TmWC₂ in Pnma, (101) surface
functional: r2SCAN
γ_surf: 2.15 J/m2

Rb2MoO4 in Pnma, (001) surface
functional: r2SCAN
γ_surf: 0.25 J/m2

BiGa7Nb8O32 in Cm, (20-1) surface
functional: r2SCAN
γ_surf: 0.60 J/m2

hexagonal InGaO3 in P63/mmc, (10-10) surface
functional: r2SCAN
γ_surf: 1.16 J/m2

CdAs₂O₆ in P3̄1m, (101̄2) surface
functional: r2SCAN
γ_surf: 0.91 J/m2

SrCdO2 in Pnma, (012) surface
functional: r2SCAN
γ_surf: 1.06 J/m2

La₂Sn₂O₇ in Fd3̄m, (210) surface
functional: r2SCAN
remark: may be polar
γ_surf: 1.74 J/m2

K₂AsH in Cmcm, (011) surface
functional: r2SCAN
γ_surf: 0.22 J/m2